First-principles data

ThFeCoSi2 [I-4m2] | DFT (PBEsol) | mass density: 8.80 g cm⁻³ | energy relative to competing phases: -5 meV atom⁻¹ | DOS(EF): 0.50 per eV per atom
Mg4RhCu [P4/mcc] | DFT (r2SCAN) | mass density: 3.99 g cm⁻³ | energy relative to competing phases: 68 meV atom⁻¹ | cohesive energy: 2.91 eV/atom | DOS(EF): 0.29 per eV per atom
Ca3HgO4 [R-3] | DFT (r2SCAN) | mass density: 5.75 g cm⁻³ | energy relative to competing phases: 78 meV atom⁻¹ | cohesive energy: 4.75 eV/atom
SrPd2Al2 [P4/nmm] | DFT (r2SCAN) | mass density: 5.87 g cm⁻³ | energy relative to competing phases: 14 meV atom⁻¹ | cohesive energy: 4.21 eV/atom | DOS(EF): 0.49 per eV per atom
PbBi2Te2Se2 [R-3m] | r2SCAN+rVV10 | mass density: 7.73 g cm⁻³ | energy relative to competing phases: -2 meV atom⁻¹ | cohesive energy: 3.10 eV/atom
SnBi2Sb2 [P-3m1] | DFT (r2SCAN) | mass density: 7.85 g cm⁻³ | energy relative to competing phases: 26 meV atom⁻¹ | cohesive energy: 2.57 eV/atom | DOS(EF): 0.15 per eV per atom
TmPd2Sn [Fm-3m] | DFT (r2SCAN) | mass density: 11.12 g cm⁻³ | energy relative to competing phases: -31 meV atom⁻¹ | DOS(EF): 0.42 per eV per atom
HfTa2VRe4 [R-3m] | DFT (r2SCAN) | mass density: 17.46 g cm⁻³ | energy relative to competing phases: 65 meV atom⁻¹ | cohesive energy: 7.48 eV/atom | DOS(EF): 0.53 per eV per atom
Y2SnO2S2 [R-3m] | DFT (r2SCAN) | mass density: 4.98 g cm⁻³ | energy relative to competing phases: 75 meV atom⁻¹ | cohesive energy: 5.87 eV/atom
LiScAl2 [Fm-3m] | r2SCAN+rVV10 | mass density: 2.49 g cm⁻³ | energy relative to competing phases: 147 meV atom⁻¹ | cohesive energy: 3.58 eV/atom | DOS(EF): 0.29 per eV per atom
LiYMgWN4 [P21/c] | DFT (r2SCAN) | mass density: 5.47 g cm⁻³ | cohesive energy: 5.49 eV/atom
Mg2Fe3GeSi2N8 [P1] | DFT (r2SCAN) | mass density: 4.30 g cm⁻³ | energy relative to competing phases: 69 meV atom⁻¹ | cohesive energy: 5.00 eV/atom | DOS(EF): 0.43 per eV per atom
LiBiSe2 [Fd-3m] | DFT (r2SCAN) | mass density: 6.37 g cm⁻³ | energy relative to competing phases: -14 meV atom⁻¹ | cohesive energy: 3.05 eV/atom
MoB3 [R-3m] | DFT (r2SCAN) | mass density: 5.83 g cm⁻³ | energy relative to competing phases: 2 meV atom⁻¹ | cohesive energy: 6.39 eV/atom | DOS(EF): 0.11 per eV per atom
Si4ON4 [Pmc21] | DFT (r2SCAN) | mass density: 2.76 g cm⁻³ | energy relative to competing phases: 71 meV atom⁻¹ | cohesive energy: 5.96 eV/atom
KFePtO4 [P2/c] | r2SCAN+U | mass density: 5.72 g cm⁻³ | energy relative to competing phases: -16 meV atom⁻¹